SiH3CH3* → CH3* + SiH3* on Si-terminated Mo5Si3(110); r²SCAN+rVV10//rev-vdW-DF2 (remark: the same calculation in rev-vdW-DF2 missed its lab check; it probably has a faster way to split); ETS − EIS, with the adsorbed reactant as initial state: 1.87 eV; ETS relative to the gas-phase reactant: 0.49 eV
the reaction HCOOH* → COOH* + H* on Mo(321) precovered with 7.2 Cl per nm², 1.11 nm² cell; RPBE//rev-vdW-DF2 (remark: the layer rearranges into a higher form than its reference, and a lower one may exist; the barrier may be too high, as the path starts above the reactants' lowest state; the reactant is unbound in this method, so this means little); ETS − EIS, with the adsorbed reactant as initial state: 0.32 eV
reaction Al(CH3)(Cp)* → Al(CH3)* + (Cp)* on Al-terminated Ni2Al3(10-11); RPBE//rev-vdW-DF2; ETS − EIS, with the adsorbed reactant as initial state: 0.18 eV
elementary step Si2Cl6* → SiCl2SiCl3* + Cl* on the Si termination of C54-TiSi2(111) at 8.8 nm⁻² Si precoverage, 1.36 nm² cell; r²SCAN+rVV10//rev-vdW-DF2 (remark: the same calculation in rev-vdW-DF2 missed its lab check on clean surfaces' barriers; DFT didn't follow the whole path); ETS − EIS, with the adsorbed reactant as initial state: 0.55 eV; reverse activation barrier from the separately adsorbed products: 1.27 eV; ETS relative to the gas-phase reactant: 0.02 eV; coverage-induced shift of the transition-state energy from its clean-surface value, both relative to the gas phase: -0.04 eV
the reaction Ru(CO)5* → Ru(CO)4* + CO* on Ru(0001) precovered with 7.5 CO per nm², 1.59 nm² cell; RPBE//rev-vdW-DF2 (remark: a ligand is bound by another atom than usual; an adsorbed state may be short-lived; the saddle has no imaginary mode on a rigid slab); ETS − EIS, with the adsorbed reactant as initial state: 0.14 eV
reaction Al(acac)(CH3)2* → Al(acac)(CH3)* + CH3* on Al/Ru-terminated RuAl(110), acac: acetylacetonate; optB88-vdW//rev-vdW-DF2 (remark: the same calculation in rev-vdW-DF2 missed its lab check); ETS − EIS, with the adsorbed reactant as initial state: 0.05 eV; ETS relative to the gas-phase reactant: -2.23 eV
reaction RhCp(CO)2* → Rh(cyclo[CCHCHCHCH])(CO)2* + H* on Rh(211) precovered with 7.9 NH per nm², 1.78 nm² cell; optB88-vdW//rev-vdW-DF2 (remark: the same calculation in rev-vdW-DF2 missed its lab check on clean surfaces' barriers; an adsorbate's ring lies on the surface, and has nearly left its metal; the barrier may be too low, as DFT didn't follow the whole path; DFT didn't follow the whole path; the saddle is mainly another motion than the bond's breaking); ETS − EIS, with the adsorbed reactant as initial state: 0.92 eV
the reaction AlH(CH3)2* → AlH(CH3)* + CH3* on Al/Ni-terminated NiAl(110) precovered with 7.5 CH3 per nm², 0.94 nm² cell; optB88-vdW//rev-vdW-DF2 (remark: the same calculation in rev-vdW-DF2 missed its lab check on clean surfaces' barriers; the layer rearranges into a lower form than its reference; an adsorbed state may be short-lived; the barrier may be far too high, as the path may not begin at the reactant's lowest pose; counts from the reactant's rearranged layer; the top may be too high, as its layer is in a higher form than the reactant's); ETS − EIS, with the adsorbed reactant as initial state: 0.69 eV